DFT results

crystal; case; theory; remark; C_Q(¹⁷O) [MHz]
non-crystalline In-Zn oxide of metal composition In:Zn = 1:3; "O atom (bonded to 1 In and 3 Zn; 3.03 Å from the defect) at an O vacancy holding two H (charge 0; as two H on metals; the missing O was bonded to 1 In and 3 Zn; nearest metals Zn at 1.9 Å, Zn at 2.1 Å, Zn at 2.2 Å, In at 2.3 Å and Zn at 3.0 Å)"; LAK on r2SCAN geometries; "such values missed their lab check; a learned potential made the glass"; -1.64
low-density amorphous InGaZnO4 (4.75 g/cm³); O atom (bonded to 1 In and 3 Zn at 2.04 to 2.12 Å), undefected host, quenched structure no. 4; LAK on r2SCAN geometries; "such values missed their lab check; a learned potential made the glass"; 2.35
amorphous oxide with a metal composition of In:Ga:Zn = 4:1:1; "O atom (bonded to 2 In and 1 Ga; 2.92 Å from the defect) at interstitial H (charge -1; as a hydroxyl; nearest metals Zn at 2.3 Å, Ga at 2.5 Å, In at 2.5 Å, Zn at 2.7 Å and Ga at 2.8 Å)"; HSE06 on r2SCAN geometries; "such values missed their lab check; a learned potential made the glass; it may ionize in a larger cell; metals trap two of the electrons, and in HSE06 such forms are almost never as stable as charge +1"; 4.89